Relaxed structures from a DFT study of Co on C's site at the 90° Shockley partial in C (Fd-3m)

They can include metastable forms and reference structures, such as a clean host or a free molecule. Learned potentials proposed many of the starting structures, and made any amorphous part.

The defect in the dipole's cell (C575Co, charge +1), relaxed in r2SCAN:
576
Lattice="12.3639 -12.4029 0.0097 13.8274 12.4029 -0.0127 0 0 10.0687" pbc="T T T"
C 12.925 -10.569 0.016
C 14.336 -10.036 0.017
C 9.916 -8.523 0.014
C 14.277 -8.493 0.012
C 11.365 -7.991 0.012
C 15.701 -7.961 0.009
C 6.922 -6.457 0.011
C 11.341 -6.439 0.01
C 15.688 -6.435 0.008
C 12.799 -5.925 0.009
C 12.818 -4.38 0.008
C 17.146 -4.411 0.008
C 14.284 -3.874 0.007
C 18.593 -3.928 0.02
C 5.401 -3.842 0.004
C 9.897 -3.841 0.005
C 18.631 -2.4 0.031
C 22.83 -2.427 0.004
C 9.959 -2.287 0.008
C 14.352 -2.332 0.005
C 2.359 -1.812 0.016
C 11.475 -1.79 0.007
C 2.195 -0.246 0.033
C 11.625 -0.245 0.017
C 0.707 0.264 0.017
C 4.979 0.319 0.046
C 13.11 0.258 0.004
C 13.244 1.804 0.007
C 22.404 1.756 0.024
C 4.833 1.893 0.007
C 8.996 1.93 0.018
C 19.27 2.228 0.039
C 14.731 2.312 0.005
C 23.826 2.33 0.01
C 10.428 2.377 0.007
C 19.276 3.822 0.012
C 10.485 3.901 0.005
C 14.812 3.858 0.001
C 11.932 4.395 0.003
C 16.299 4.365 0
C 20.761 4.354 0.005
C 7.638 5.946 -0.001
C 11.955 5.926 0.003
C 16.316 5.925 0.001
C 9.08 6.435 0.012
C 13.4 6.44 0.001
C 17.785 6.457 0.007
C 9.077 7.943 0.026
C 13.383 7.981 -0.001
C 17.765 8.018 0.001
C 10.504 8.458 0
C 14.82 8.506 -0.001
C 14.756 10.053 -0.001
C 11.858 10.539 -0.007
C 20.077 -1.947 0.125
C 8.774 0.448 0.174
C 20.415 -0.479 0.432
C 7.272 0.459 0.843
C 21.905 -0.456 1.1
C 6.945 1.945 1.139
C 7.662 -3.811 1.234
C 7.674 -2.231 1.203
C 9.262 -1.739 1.249
C 18.097 -0.324 1.232
C 15.292 0.239 1.24
C 8.325 2.476 1.249
C 5.481 4.459 1.231
C 10.759 -10.589 1.274
C 12.181 -10.051 1.275
C 12.11 -8.504 1.271
C 16.425 -8.469 1.262
C 9.152 -8.025 1.27
C 13.545 -7.981 1.27
C 9.131 -6.448 1.265
C 13.525 -6.44 1.268
C 17.841 -6.44 1.256
C 19.284 -5.957 1.267
C 6.18 -5.935 1.269
C 10.604 -5.925 1.268
C 14.971 -5.925 1.266
C 19.291 -4.459 1.279
C 10.618 -4.365 1.267
C 14.992 -4.392 1.265
C 6.17 -4.343 1.259
C 20.723 -3.975 1.317
C 12.103 -3.86 1.267
C 16.444 -3.895 1.265
C 16.503 -2.358 1.262
C 3.128 -2.318 1.276
C 12.17 -2.314 1.268
C 22.122 -1.953 1.267
C 17.954 -1.884 1.27
C 4.589 -1.758 1.283
C 13.66 -1.81 1.263
C 13.794 -0.265 1.256
C 4.435 -0.197 1.344
C 9.514 -0.189 1.312
C 24.745 0.243 1.252
C 2.891 0.294 1.304
C 10.971 0.282 1.283
C 19.91 1.691 1.346
C 11.098 1.831 1.269
C 15.443 1.781 1.252
C 2.713 1.856 1.269
C 21.551 2.221 1.276
C 12.561 2.329 1.266
C 16.976 2.276 1.251
C 4.1 2.404 1.26
C 17.032 3.835 1.255
C 21.499 3.82 1.262
C 12.634 3.871 1.262
C 8.345 3.96 1.259
C 18.53 4.341 1.269
C 9.784 4.425 1.263
C 14.101 4.379 1.26
C 9.8 5.935 1.269
C 14.124 5.925 1.26
C 18.533 5.929 1.262
C 11.237 6.439 1.263
C 15.584 6.442 1.259
C 11.225 7.964 1.263
C 15.565 7.996 1.258
C 12.649 8.491 1.259
C 17.019 8.533 1.259
C 12.592 10.031 1.254
C 14.003 10.566 1.256
C 13.856 12.137 1.257
C 20.722 -2.482 1.358
C 19.554 0.15 1.471
C 7.369 -0.157 2.317
C 22.497 0.194 2.447
C 6.205 2.471 2.436
C 12.93 -10.568 2.532
C 14.339 -10.034 2.535
C 9.91 -8.527 2.527
C 14.278 -8.494 2.529
C 11.363 -7.994 2.527
C 15.701 -7.968 2.525
C 6.92 -6.461 2.525
C 11.34 -6.441 2.526
C 15.687 -6.442 2.524
C 8.393 -5.922 2.52
C 12.799 -5.926 2.526
C 17.123 -5.939 2.519
C 12.819 -4.381 2.525
C 17.137 -4.429 2.524
C 8.396 -4.337 2.511
C 18.576 -3.964 2.529
C 14.285 -3.874 2.523
C 5.432 -3.815 2.522
C 9.891 -3.835 2.525
C 18.595 -2.48 2.539
C 22.828 -2.41 2.531
C 9.943 -2.277 2.53
C 14.352 -2.333 2.52
C 5.39 -2.217 2.515
C 2.351 -1.814 2.529
C 11.47 -1.786 2.531
C 15.817 -1.836 2.516
C 7.02 -1.696 2.45
C 15.944 -0.287 2.501
C 24.04 -0.296 2.485
C 2.189 -0.245 2.539
C 11.62 -0.244 2.545
C 17.403 0.186 2.472
C 0.713 0.264 2.523
C 13.117 0.26 2.529
C 17.656 1.736 2.531
C 13.253 1.804 2.521
C 22.348 1.76 2.503
C 4.808 1.943 2.526
C 8.964 1.879 2.517
C 14.745 2.311 2.515
C 23.806 2.32 2.511
C 10.413 2.354 2.524
C 19.265 3.817 2.545
C 10.476 3.891 2.522
C 14.818 3.858 2.516
C 6.202 3.966 2.473
C 11.928 4.388 2.52
C 16.304 4.365 2.515
C 20.758 4.35 2.522
C 7.631 4.454 2.51
C 11.952 5.922 2.52
C 16.321 5.926 2.515
C 7.638 5.953 2.522
C 9.082 6.435 2.533
C 13.398 6.438 2.518
C 17.795 6.453 2.517
C 9.08 7.939 2.548
C 13.382 7.98 2.517
C 17.777 8.03 2.514
C 10.501 8.464 2.527
C 14.818 8.504 2.515
C 14.753 10.051 2.514
C 11.852 10.544 2.51
C 19.977 -1.951 2.65
C 8.821 0.318 2.553
C 19.251 2.235 2.574
C 5.029 0.447 2.698
C 19.649 -0.464 2.943
C 6.519 0.454 3.376
C 18.143 -0.452 3.611
C 21.948 -0.321 3.742
C 6.848 1.934 3.671
C 10.748 -10.59 3.781
C 12.176 -10.053 3.787
C 12.107 -8.506 3.787
C 16.423 -8.464 3.789
C 9.162 -8.007 3.785
C 13.544 -7.983 3.787
C 9.138 -6.441 3.78
C 13.524 -6.442 3.785
C 17.843 -6.439 3.775
C 6.179 -5.935 3.783
C 10.607 -5.921 3.783
C 14.968 -5.929 3.783
C 19.285 -5.95 3.789
C 10.621 -4.364 3.782
C 14.988 -4.398 3.783
C 19.292 -4.447 3.798
C 6.17 -4.347 3.778
C 20.726 -3.96 3.822
C 12.105 -3.86 3.783
C 16.435 -3.905 3.781
C 7.658 -3.812 3.768
C 16.489 -2.381 3.779
C 3.119 -2.327 3.78
C 12.174 -2.315 3.783
C 7.666 -2.228 3.751
C 17.922 -1.934 3.768
C 22.093 -1.897 3.782
C 4.557 -1.76 3.778
C 13.663 -1.809 3.779
C 9.224 -1.74 3.808
C 13.799 -0.264 3.78
C 4.286 -0.19 3.841
C 15.286 0.24 3.766
C 24.736 0.244 3.755
C 2.841 0.288 3.807
C 10.921 0.288 3.817
C 20.136 1.727 3.826
C 11.089 1.831 3.787
C 15.437 1.785 3.775
C 2.708 1.86 3.787
C 12.56 2.327 3.778
C 16.959 2.286 3.772
C 21.592 2.295 3.783
C 4.1 2.42 3.787
C 8.29 2.395 3.759
C 17.026 3.842 3.777
C 8.328 3.923 3.768
C 12.634 3.87 3.778
C 21.529 3.852 3.777
C 9.774 4.407 3.779
C 14.101 4.378 3.775
C 18.524 4.355 3.785
C 5.484 4.455 3.752
C 9.794 5.926 3.785
C 14.124 5.924 3.775
C 18.531 5.933 3.777
C 11.235 6.432 3.779
C 15.584 6.44 3.774
C 11.225 7.957 3.779
C 15.563 7.993 3.772
C 12.649 8.49 3.775
C 17.014 8.527 3.771
C 12.592 10.034 3.77
C 14.005 10.567 3.771
C 13.86 12.137 3.762
C 20.717 -2.454 3.855
C 9.368 -0.194 3.857
C 20.498 0.174 3.983
C 6.427 -0.176 4.83
C 9.914 -8.521 5.044
C 14.277 -8.493 5.047
C 11.364 -7.991 5.046
C 15.701 -7.961 5.044
C 6.922 -6.455 5.042
C 11.34 -6.439 5.043
C 15.688 -6.435 5.042
C 8.396 -5.923 5.036
C 12.799 -5.925 5.043
C 17.129 -5.929 5.036
C 12.818 -4.38 5.042
C 17.146 -4.411 5.042
C 8.401 -4.345 5.026
C 14.285 -3.874 5.04
C 5.401 -3.843 5.036
C 9.897 -3.841 5.039
C 22.826 -2.422 5.036
C 5.342 -2.288 5.027
C 9.959 -2.287 5.041
C 14.352 -2.332 5.038
C 2.359 -1.812 5.05
C 11.475 -1.79 5.04
C 15.824 -1.837 5.031
C 6.796 -1.722 4.962
C 15.987 -0.295 4.999
C 24.088 -0.29 5.015
C 11.625 -0.245 5.05
C 17.545 0.188 4.959
C 22.643 0.19 4.981
C 13.11 0.258 5.035
C 17.691 1.732 5.001
C 13.245 1.803 5.036
C 22.389 1.763 5.028
C 4.833 1.893 5.041
C 19.267 2.237 5.028
C 14.732 2.312 5.027
C 23.818 2.331 5.034
C 10.428 2.377 5.04
C 6.206 2.451 4.968
C 19.272 3.828 5.038
C 10.485 3.901 5.039
C 14.812 3.858 5.034
C 6.197 3.956 5.002
C 7.63 4.444 5.024
C 11.932 4.395 5.037
C 16.299 4.366 5.033
C 20.76 4.358 5.034
C 7.638 5.947 5.034
C 11.955 5.926 5.037
C 16.317 5.925 5.033
C 9.079 6.436 5.047
C 13.4 6.44 5.034
C 17.785 6.454 5.031
C 13.383 7.982 5.033
C 17.766 8.017 5.029
C 10.502 8.461 5.034
C 14.82 8.506 5.032
C 14.756 10.053 5.032
C 11.855 10.541 5.026
C 12.925 -10.569 5.05
C 14.336 -10.036 5.052
C 18.593 -3.927 5.054
C 18.63 -2.398 5.063
C 2.195 -0.246 5.067
C 0.706 0.265 5.051
C 4.979 0.319 5.081
C 8.996 1.93 5.052
C 9.076 7.946 5.061
C 20.072 -1.937 5.153
C 8.774 0.448 5.208
C 20.404 -0.457 5.444
C 7.272 0.459 5.877
C 21.898 -0.447 6.126
C 7.674 -2.229 6.237
C 20.003 1.681 6.223
C 6.945 1.945 6.173
C 10.753 -10.589 6.303
C 12.177 -10.052 6.307
C 12.108 -8.505 6.304
C 16.425 -8.469 6.296
C 9.152 -8.022 6.302
C 13.544 -7.982 6.304
C 9.132 -6.444 6.298
C 13.525 -6.44 6.302
C 17.841 -6.439 6.29
C 19.284 -5.956 6.301
C 6.181 -5.927 6.3
C 10.604 -5.924 6.302
C 14.97 -5.926 6.3
C 19.291 -4.456 6.313
C 10.618 -4.364 6.301
C 14.99 -4.393 6.299
C 6.17 -4.339 6.292
C 12.102 -3.861 6.301
C 16.443 -3.896 6.299
C 7.663 -3.809 6.267
C 16.5 -2.361 6.296
C 3.128 -2.318 6.309
C 12.168 -2.315 6.301
C 17.952 -1.884 6.305
C 22.117 -1.945 6.297
C 4.589 -1.758 6.317
C 13.657 -1.812 6.296
C 9.263 -1.739 6.283
C 13.787 -0.269 6.287
C 18.086 -0.325 6.266
C 9.514 -0.189 6.346
C 15.28 0.232 6.269
C 24.74 0.244 6.283
C 2.891 0.294 6.339
C 10.971 0.282 6.317
C 11.098 1.831 6.302
C 15.413 1.776 6.277
C 2.713 1.856 6.303
C 21.562 2.223 6.283
C 12.561 2.328 6.297
C 16.95 2.274 6.271
C 4.1 2.404 6.294
C 8.325 2.476 6.283
C 17.024 3.838 6.292
C 21.499 3.831 6.289
C 12.634 3.871 6.296
C 8.346 3.96 6.293
C 9.784 4.425 6.297
C 14.1 4.379 6.293
C 18.525 4.363 6.293
C 5.481 4.459 6.266
C 9.799 5.936 6.303
C 14.124 5.925 6.293
C 18.528 5.95 6.288
C 11.236 6.439 6.297
C 15.584 6.443 6.292
C 11.224 7.965 6.296
C 15.564 7.997 6.291
C 12.649 8.492 6.292
C 17.019 8.532 6.291
C 12.591 10.032 6.287
C 14.002 10.567 6.289
C 13.854 12.137 6.29
C 20.721 -3.968 6.351
C 20.718 -2.471 6.389
C 4.435 -0.197 6.378
C 19.54 0.155 6.511
C 7.37 -0.157 7.351
C 8.399 -4.332 7.545
C 5.39 -2.216 7.549
C 7.02 -1.696 7.485
C 15.911 -0.315 7.535
C 24.039 -0.297 7.518
C 17.353 0.153 7.504
C 22.493 0.191 7.483
C 22.349 1.752 7.535
C 14.734 2.311 7.549
C 23.804 2.318 7.543
C 6.205 2.471 7.47
C 6.202 3.967 7.507
C 16.3 4.368 7.549
C 7.632 4.455 7.544
C 16.319 5.93 7.549
C 17.776 8.034 7.548
C 14.818 8.505 7.549
C 14.753 10.051 7.547
C 11.852 10.544 7.543
C 12.927 -10.568 7.566
C 14.337 -10.034 7.569
C 9.907 -8.528 7.56
C 14.277 -8.494 7.563
C 11.361 -7.996 7.561
C 15.701 -7.968 7.559
C 6.929 -6.438 7.561
C 11.339 -6.442 7.56
C 15.687 -6.442 7.558
C 8.399 -5.913 7.554
C 12.798 -5.927 7.56
C 17.123 -5.939 7.553
C 12.817 -4.383 7.559
C 17.137 -4.428 7.558
C 18.576 -3.962 7.564
C 14.281 -3.878 7.558
C 5.433 -3.813 7.557
C 9.893 -3.833 7.56
C 18.594 -2.476 7.575
C 22.827 -2.408 7.563
C 9.943 -2.276 7.564
C 14.345 -2.341 7.555
C 2.351 -1.815 7.563
C 11.469 -1.787 7.566
C 15.804 -1.849 7.551
C 2.189 -0.245 7.573
C 11.618 -0.244 7.58
C 0.711 0.264 7.556
C 8.821 0.318 7.587
C 13.114 0.259 7.563
C 17.462 1.665 7.552
C 13.246 1.804 7.556
C 4.808 1.943 7.56
C 8.964 1.879 7.551
C 10.414 2.354 7.558
C 10.476 3.891 7.556
C 14.813 3.859 7.55
C 19.266 3.976 7.58
C 11.928 4.388 7.554
C 20.772 4.373 7.556
C 11.952 5.922 7.554
C 7.638 5.954 7.555
C 9.081 6.436 7.566
C 13.398 6.438 7.552
C 17.792 6.461 7.552
C 9.079 7.941 7.581
C 13.381 7.98 7.55
C 10.501 8.466 7.56
C 19.976 -1.945 7.689
C 5.029 0.447 7.732
Co 19.225 2.178 7.675
C 19.647 -0.453 8.001
C 6.519 0.455 8.411
C 18.13 -0.449 8.652
C 6.848 1.934 8.705
C 10.747 -10.592 8.818
C 12.175 -10.054 8.822
C 12.106 -8.507 8.821
C 16.423 -8.464 8.823
C 9.163 -8.008 8.822
C 13.543 -7.983 8.821
C 9.139 -6.44 8.816
C 13.523 -6.442 8.819
C 17.843 -6.439 8.81
C 6.18 -5.927 8.821
C 10.607 -5.921 8.818
C 14.968 -5.929 8.818
C 19.285 -5.95 8.823
C 10.621 -4.364 8.817
C 14.987 -4.399 8.817
C 19.292 -4.447 8.833
C 6.17 -4.342 8.814
C 12.104 -3.861 8.818
C 16.435 -3.907 8.816
C 7.659 -3.81 8.804
C 16.486 -2.383 8.815
C 3.118 -2.327 8.815
C 12.172 -2.317 8.819
C 7.666 -2.226 8.786
C 17.921 -1.934 8.806
C 22.099 -1.903 8.819
C 4.557 -1.759 8.813
C 13.659 -1.812 8.815
C 9.224 -1.739 8.843
C 13.791 -0.268 8.818
C 21.961 -0.337 8.787
C 15.274 0.233 8.804
C 24.736 0.243 8.79
C 2.841 0.288 8.841
C 11.089 1.831 8.822
C 15.406 1.78 8.818
C 2.708 1.859 8.821
C 12.559 2.327 8.815
C 16.93 2.282 8.812
C 21.625 2.289 8.84
C 4.1 2.42 8.821
C 8.29 2.395 8.793
C 17.017 3.847 8.807
C 8.328 3.923 8.802
C 12.633 3.87 8.813
C 21.531 3.852 8.819
C 9.775 4.407 8.813
C 14.1 4.378 8.811
C 18.52 4.383 8.83
C 5.484 4.455 8.787
C 9.794 5.926 8.819
C 14.124 5.924 8.81
C 18.524 5.957 8.824
C 11.235 6.432 8.813
C 15.583 6.441 8.809
C 11.225 7.957 8.812
C 15.563 7.994 8.807
C 12.649 8.49 8.808
C 17.014 8.528 8.807
C 12.593 10.033 8.805
C 14.005 10.567 8.805
C 13.86 12.136 8.796
C 20.727 -3.96 8.856
C 20.719 -2.456 8.893
C 4.286 -0.19 8.875
C 9.368 -0.193 8.892
C 10.922 0.288 8.852
C 20.267 1.64 9.043
C 20.531 0.139 9.069
C 6.427 -0.176 9.865
C 6.796 -1.721 9.997
C 15.986 -0.296 10.038
C 17.542 0.187 9.996
C 22.653 0.182 10.026
C 17.686 1.727 10.04
C 6.206 2.451 10.002
C 6.197 3.956 10.036
C 8.396 -5.924 10.072
C 17.129 -5.93 10.071
C 8.401 -4.346 10.062
C 5.342 -2.288 10.063
C 15.824 -1.838 10.068
C 24.094 -0.293 10.053
C 7.631 4.444 10.058
